When a Cu interstitial paired with substitutional C on the Si site in low quartz (SiO2) (charge +2, spin 1/2, about C1 symmetry, nucleus: Si with 4 O at 1.59 to 1.68 Å and 1 Cu at 2.61 Å, 2.61 Å from the atom with the most spin) is calculated with r²SCAN on HSE06 geometries, the net spin on the atom (in its Voronoi cell) is -0.001 electrons. When a H interstitial paired with substitutional Al on the Hf site in monoclinic HfO2 (charge +1, spin 1/2, about C1 symmetry, nucleus: Hf with 7 O at 2.01 to 2.29 Å, 2.13 Å from the atom with the most spin) is calculated with DD-PBE0 on HSE06 geometries (remark: a lower, rearranged state exists), the net spin on the atom (in its Voronoi cell) is -0.013 electrons. We ran HSE on a H interstitial paired with a vacancy on the N sublattice in beta-Si3N4 [P63/m, hexagonal] (charge -3, spin 1/2, on the N site with 3 Si at a mean 1.74 Å, about Cs symmetry, nucleus: Si with 1 H at 1.57 Å, 3 N at 1.96 to 2.06 Å and 2 Si at 2.38 Å, with the most spin) and found that its net spin on the atom (in its Voronoi cell) is 0.198 electrons, its net s spin on the atom (in its PAW sphere) is 0.086 electrons, its net p spin on the atom (in its PAW sphere) is 0.034 electrons and its net d spin on the atom (in its PAW sphere) is 0.006 electrons. When a N interstitial paired with As on a lattice site in diamond cubic Si [Fd-3m, cubic] (charge +1, spin 1/2, about C1 symmetry, nucleus: Si with 1 N at 1.74 Å, 2 Si at 2.33 to 2.46 Å and 1 As at 2.40 Å, 2.98 Å from the atom with the most spin) is calculated with PBEsol on HSE06 geometries (remark: this charge is never the stable one), the net spin on the atom (in its Voronoi cell) is 0.018 electrons. When an O interstitial paired with substitutional N on the C site in 4H-SiC (4H polytype, charge 0, spin 1/2, on the quasi-cubic site of C, about Cs symmetry, nucleus: C with 4 Si at 1.88 to 1.90 Å, 3.57 Å from the atom with the most spin) is calculated with r²SCAN on HSE06 geometries (remark: this charge is never the stable one), the net spin on the atom (in its Voronoi cell) is 0.004 electrons.